{"compound": "Cs4TaP3", "space_group": "Immm, no. 71", "method": "r2SCAN+rVV10", "volume [Å³ per atom]": 41.6}